Simulation summary

TiRu₂Ni [P4/mmm, no. 123], at the lattice parameters of WRu₂Ni | LAK | calculated E_gap: 0.00 eV
LaZnSn₂ [P2₁/m, no. 11], at the lattice parameters of LaZnGe₂ | DFT (PBEsol) | calculated E_gap: 0.00 eV
ordered InSe₀.₇₅S₀.₂₅ [P3m1, no. 156] | GW (G0W0@PBE) | calculated E_gap: 1.07 eV
Ni₂Ag₂In₅Bi [P3m1, no. 156], +3% biaxial strain in (0001), no Poisson relaxation | hybrid DFT (HSE06) | calculated E_gap: 0.00 eV